Simulation summary

G₀W₀@r2SCAN (with r2SCAN's spin-orbit coupling added) run on HfGe2O6 (space group Pbcn) finished: theoretical smallest direct gap from G0W0 with spin-orbit coupling = 5.44 eV, theoretical E_g,dir − E_g (G0W0+SOC) = 0.00 eV
G₀W₀@r2SCAN (with r2SCAN's spin-orbit coupling added) run on Rb2Li4O3 (space group I4/mmm) finished: theoretical smallest direct gap from G0W0 with spin-orbit coupling = 3.99 eV, theoretical E_g,dir − E_g (G0W0+SOC) = 0.00 eV
G₀W₀@r2SCAN (with r2SCAN's spin-orbit coupling added) run on CsLiO (space group P2_1/c) finished: theoretical smallest direct gap from G0W0 with spin-orbit coupling = 4.53 eV, theoretical E_g,dir − E_g (G0W0+SOC) = 0.00 eV
G₀W₀@r2SCAN (with r2SCAN's spin-orbit coupling added) run on HgCd3TeS3 (space group Cm) finished: theoretical smallest direct gap from G0W0 with spin-orbit coupling = 1.44 eV, theoretical E_g,dir − E_g (G0W0+SOC) = 0.00 eV
G₀W₀@r2SCAN (with r2SCAN's spin-orbit coupling added) run on SnO2 (space group P2_1/c) finished: theoretical smallest direct gap from G0W0 with spin-orbit coupling = 3.61 eV, theoretical E_g,dir − E_g (G0W0+SOC) = 0.00 eV
G₀W₀@r2SCAN (with r2SCAN's spin-orbit coupling added) run on Ca2AlNbO6 (space group R-3) finished: theoretical smallest direct gap from G0W0 with spin-orbit coupling = 5.75 eV, theoretical E_g,dir − E_g (G0W0+SOC) = 0.10 eV
G₀W₀@r2SCAN (with r2SCAN's spin-orbit coupling added) run on Cs2Cd2O3 (space group P2_1/c) finished: theoretical smallest direct gap from G0W0 with spin-orbit coupling = 2.33 eV, theoretical E_g,dir − E_g (G0W0+SOC) = 0.00 eV
G₀W₀@r2SCAN (with r2SCAN's spin-orbit coupling added) run on Ca2Zn2As2S (space group R-3m) finished: theoretical smallest direct gap from G0W0 with spin-orbit coupling = 1.86 eV, theoretical E_g,dir − E_g (G0W0+SOC) = 0.00 eV
G₀W₀@r2SCAN (with r2SCAN's spin-orbit coupling added) run on InSbO3 (space group Pnma) finished: theoretical smallest direct gap from G0W0 with spin-orbit coupling = 3.82 eV, theoretical E_g,dir − E_g (G0W0+SOC) = 0.09 eV
G₀W₀@r2SCAN (with r2SCAN's spin-orbit coupling added) run on Rb2Ba3Sr8Te12 (space group R-3m) finished: theoretical smallest direct gap from G0W0 with spin-orbit coupling = 2.79 eV, theoretical E_g,dir − E_g (G0W0+SOC) = 0.00 eV
G₀W₀@r2SCAN run on BeSiN2 (space group Pmc2_1) finished: theoretical smallest direct gap from G0W0 with spin-orbit coupling = 7.85 eV, theoretical E_g,dir − E_g (G0W0+SOC) = 0.60 eV
G₀W₀@r2SCAN run on V2O5 (space group P-3m1) finished: theoretical smallest direct gap from G0W0 with spin-orbit coupling = 4.02 eV, theoretical E_g,dir − E_g (G0W0+SOC) = 0.05 eV
G₀W₀@r2SCAN (with r2SCAN's spin-orbit coupling added) run on Ga7As3O18 (space group P2_1/c) finished: theoretical smallest direct gap from G0W0 with spin-orbit coupling = 4.60 eV, theoretical E_g,dir − E_g (G0W0+SOC) = 0.08 eV
G₀W₀@r2SCAN (with r2SCAN's spin-orbit coupling added) run on InN (space group Pm-3n) finished: theoretical smallest direct gap from G0W0 with spin-orbit coupling = 0.69 eV, theoretical E_g,dir − E_g (G0W0+SOC) = 0.00 eV
G₀W₀@r2SCAN (with r2SCAN's spin-orbit coupling added) run on GaAl2Sb3 (space group Cc) finished: theoretical smallest direct gap from G0W0 with spin-orbit coupling = 1.55 eV, theoretical E_g,dir − E_g (G0W0+SOC) = 0.00 eV
G₀W₀@r2SCAN (with r2SCAN's spin-orbit coupling added) run on FeSiAsP (space group Pnma) finished: theoretical smallest direct gap from G0W0 with spin-orbit coupling = 0.67 eV, theoretical E_g,dir − E_g (G0W0+SOC) = 0.10 eV
G₀W₀@r2SCAN (with r2SCAN's spin-orbit coupling added) run on AgGa(CO3)2 (space group R-3) finished: theoretical smallest direct gap from G0W0 with spin-orbit coupling = 5.87 eV, theoretical E_g,dir − E_g (G0W0+SOC) = 0.02 eV
G₀W₀@r2SCAN (with r2SCAN's spin-orbit coupling added) run on Sr2MgHgP2F2 (space group P-4m2) finished: theoretical smallest direct gap from G0W0 with spin-orbit coupling = 2.14 eV, theoretical E_g,dir − E_g (G0W0+SOC) = 0.00 eV
G₀W₀@r2SCAN (with r2SCAN's spin-orbit coupling added) run on CsSbO2 (space group C2/c) finished: theoretical smallest direct gap from G0W0 with spin-orbit coupling = 4.41 eV, theoretical E_g,dir − E_g (G0W0+SOC) = 0.01 eV
G₀W₀@r2SCAN (with r2SCAN's spin-orbit coupling added) run on Ga(SO4)F (space group C2/c) finished: theoretical smallest direct gap from G0W0 with spin-orbit coupling = 8.41 eV, theoretical E_g,dir − E_g (G0W0+SOC) = 0.00 eV
G₀W₀@r2SCAN (with r2SCAN's spin-orbit coupling added) run on Zn2BeTe3 (space group Cc) finished: theoretical smallest direct gap from G0W0 with spin-orbit coupling = 2.96 eV, theoretical E_g,dir − E_g (G0W0+SOC) = 0.05 eV
G₀W₀@r2SCAN (with r2SCAN's spin-orbit coupling added) run on Ba3HgTe3 (space group P4/nmm) finished: theoretical smallest direct gap from G0W0 with spin-orbit coupling = 2.12 eV, theoretical E_g,dir − E_g (G0W0+SOC) = 0.32 eV
G₀W₀@r2SCAN (with r2SCAN's spin-orbit coupling added) run on RhSiSe (space group P2_1/c) finished: theoretical smallest direct gap from G0W0 with spin-orbit coupling = 1.28 eV, theoretical E_g,dir − E_g (G0W0+SOC) = 0.11 eV
G₀W₀@r2SCAN (with r2SCAN's spin-orbit coupling added) run on Zn3TeO6 (space group R-3) finished: theoretical smallest direct gap from G0W0 with spin-orbit coupling = 4.00 eV, theoretical E_g,dir − E_g (G0W0+SOC) = 0.17 eV
G₀W₀@r2SCAN (with r2SCAN's spin-orbit coupling added) run on MgHg2ZnSe4 (space group I-4) finished: theoretical smallest direct gap from G0W0 with spin-orbit coupling = 1.45 eV, theoretical E_g,dir − E_g (G0W0+SOC) = 0.00 eV
G₀W₀@r2SCAN (with r2SCAN's spin-orbit coupling added) run on Ge2Si (space group Pmma) finished: theoretical smallest direct gap from G0W0 with spin-orbit coupling = 0.84 eV, theoretical E_g,dir − E_g (G0W0+SOC) = 0.01 eV
G₀W₀@r2SCAN (with r2SCAN's spin-orbit coupling added) run on Mg4TeSe3 (space group R-3m) finished: theoretical smallest direct gap from G0W0 with spin-orbit coupling = 2.52 eV, theoretical E_g,dir − E_g (G0W0+SOC) = 0.85 eV
G₀W₀@r2SCAN (with r2SCAN's spin-orbit coupling added) run on NbO2 (space group P2_1/c) finished: theoretical smallest direct gap from G0W0 with spin-orbit coupling = 1.24 eV, theoretical E_g,dir − E_g (G0W0+SOC) = 0.34 eV
G₀W₀@r2SCAN (with r2SCAN's spin-orbit coupling added) run on Mg7Cd3Zn2As8 (space group Pmm2) finished: theoretical smallest direct gap from G0W0 with spin-orbit coupling = 1.22 eV, theoretical E_g,dir − E_g (G0W0+SOC) = 0.00 eV
G₀W₀@r2SCAN (with r2SCAN's spin-orbit coupling added) run on Cs2Na2SnSi11As10P2 (space group P1) finished: theoretical smallest direct gap from G0W0 with spin-orbit coupling = 2.11 eV, theoretical E_g,dir − E_g (G0W0+SOC) = 0.09 eV
G₀W₀@r2SCAN (with r2SCAN's spin-orbit coupling added) run on GaAlSe3 (space group Cmc2_1) finished: theoretical smallest direct gap from G0W0 with spin-orbit coupling = 3.07 eV, theoretical E_g,dir − E_g (G0W0+SOC) = 0.05 eV
G₀W₀@r2SCAN (with r2SCAN's spin-orbit coupling added) run on CsZn4As3 (space group P4/mmm) finished: theoretical smallest direct gap from G0W0 with spin-orbit coupling = 0.67 eV, theoretical E_g,dir − E_g (G0W0+SOC) = 0.00 eV